{"formula": "B2 nickel monoaluminide(110) surface", "sg": "Pm-3m", "case": "film thickness 10.2 Å", "xc": "DFT (PBE)", "density of electronic states g(E) within roughly 0.2 eV on either side of the Fermi level [states/eV per atom]": 0.506}
{"formula": "manganese monosulfide (MnS)", "case": "film, in (001) orientation,, t ≈ 12 Å, outermost Mn atoms replaced with Ni", "xc": "DFT (PBEsol)", "density of electronic states g(E) within roughly 0.2 eV on either side of the Fermi level [states/eV per atom]": 0.602, "spin polarisation near the Fermi level [%]": 34.21, "maximum local spin moment [μB]": 3.830}
{"formula": "dhcp elemental silver(0001) surface", "case": "film thickness 16.5 Å", "xc": "SCC-DFTB (tight binding)", "density of electronic states g(E) within roughly 0.2 eV on either side of the Fermi level [states/eV per atom]": 0.343}
{"formula": "vanadium(IV) selenide (VSe₂)", "sg": "P-3m1", "case": "isolated sheet, layer count 5", "xc": "r2SCAN+D3(BJ)", "density of electronic states g(E) within roughly 0.2 eV on either side of the Fermi level [states/eV per atom]": 0.776}
{"formula": "Mn3Ir", "sg": "P63/mmc", "xc": "DFT (LDA)", "density of electronic states g(E) within roughly 0.2 eV on either side of the Fermi level [states/eV per atom]": 1.053}
{"formula": "zirconium(I) bromide (ZrBr)", "sg": "R-3m", "xc": "PBE+D3(BJ)", "remark": "doubtful", "density of electronic states g(E) within roughly 0.2 eV on either side of the Fermi level [states/eV per atom]": 0.200}
{"formula": "BaSr₄", "sg": "R-3m", "xc": "DFT (PBEsol)", "density of electronic states g(E) within roughly 0.2 eV on either side of the Fermi level [states/eV per atom]": 1.304}
{"formula": "MnMo(010) surface", "sg": "Cmmm", "case": "film thickness 16.9 Å", "xc": "WC", "remark": "doubtful", "density of electronic states g(E) within roughly 0.2 eV on either side of the Fermi level [states/eV per atom]": 1.076, "spin polarisation near the Fermi level [%]": 27.03, "maximum local spin moment [μB]": 2.331}
{"formula": "Hf4TiN5", "sg": "I4/mmm", "case": "(110) surface, 8.9 Å film", "xc": "DFT (r2SCAN)", "density of electronic states g(E) within roughly 0.2 eV on either side of the Fermi level [states/eV per atom]": 0.436}
{"formula": "SeTa₂(100) surface", "sg": "P4/nmm", "case": "film thickness 5.0 Å", "xc": "DFT (r2SCAN)", "density of electronic states g(E) within roughly 0.2 eV on either side of the Fermi level [states/eV per atom]": 0.550}
{"formula": "tungsten diphosphide (WP₂)", "sg": "C2/m", "case": "(100) surface, film thickness 14.9 Å", "xc": "rev-vdW-DF2", "density of electronic states g(E) within roughly 0.2 eV on either side of the Fermi level [states/eV per atom]": 0.448}
{"formula": "C54 titanium digermanide", "xc": "MS2", "density of electronic states g(E) within roughly 0.2 eV on either side of the Fermi level [states/eV per atom]": 0.338}
{"formula": "D024 Pd₃Ti(0001) surface", "sg": "P6₃/mmc", "case": "film thickness 6.8 Å", "xc": "DFT (PBE)", "density of electronic states g(E) within roughly 0.2 eV on either side of the Fermi level [states/eV per atom]": 0.496}
{"formula": "tetragonal rutile vanadium(IV) oxide(100) surface", "case": "film thickness 11.3 Å", "xc": "DFT (PBEsol)", "density of electronic states g(E) within roughly 0.2 eV on either side of the Fermi level [states/eV per atom]": 0.473, "spin polarisation near the Fermi level [%]": 80.84, "maximum local spin moment [μB]": 1.262}
{"formula": "L10 NiFe", "sg": "P4/mmm", "case": "(110) surface, 7.1 Å film", "xc": "vdW-DF2", "density of electronic states g(E) within roughly 0.2 eV on either side of the Fermi level [states/eV per atom]": 1.067, "spin polarisation near the Fermi level [%]": -73.24, "maximum local spin moment [μB]": 3.006}
{"formula": "AuCuIn₂(10-10) surface", "sg": "P-3m1", "case": "film thickness 7.3 Å", "xc": "AM05", "remark": "doubtful", "density of electronic states g(E) within roughly 0.2 eV on either side of the Fermi level [states/eV per atom]": 0.516}